formula; space group; theory; average volume per atom [Å^3/atom]
B4MgN2OSc4; P3m1; r2SCAN meta-GGA; 10.8